* Ta2Mo2Se5Te3 [P3m1, trigonal], P_Te (site 1 of 3), on 1 of 9 sublattice sites: MACE-MPA-0 (machine-learned potential) (remark: doubtful: it includes the strain energy of another functional's geometry) substitution energy -0.09 eV
* HfTi3Al2 [P-3m1], Ga substituting for Al, 1 in 12: GGA-PBEsol substitution energy -0.33 eV